DFT results

Task: estimate the DFT (PBEsol) result for a (100) slab of MnP-type NiSi (Pnma, no. 62) (7.7 Å film) (remark: doubtful).
Answer: electronic density of states near the Fermi level (within about 0.2 eV) 0.575 states/eV per atom

Task: estimate the DFT (PBE) result for a (110) slab of cubic RuFe (Pm-3m, no. 221) (8.4 Å film).
Answer: electronic density of states near the Fermi level (within about 0.2 eV) 1.505 states/eV per atom, spin polarisation in the vicinity of the Fermi level -4.56 % and largest local magnetic moment (spin contribution) 2.812 Bohr magnetons